{"formula": "amorphous InGaZnO4 of low density (4.75 g/cm³)", "case": "O atom (bonded to 1 Ga and 2 Zn; 2.92 Å from the defect) at interstitial H (charge +1; as a hydroxyl; nearest metals Zn at 2.4 Å, Ga at 2.5 Å, Zn at 2.7 Å, Zn at 3.3 Å and Zn at 3.3 Å)", "xc": "r²SCAN", "remark": "such values missed their lab check; a learned potential made the glass; includes a lasting rearrangement of the glass", "quadrupole coupling C_Q of ¹⁷O [MHz]": 5.79, "field-gradient asymmetry η": 0.53}